DFT results

crystal & symmetry & functional & calculated band gap with SOC [eV] \\
\hline
monoclinic LaSn$_3$Se$_6$ & P2$_1$/m & HSE06 & 0.00 \\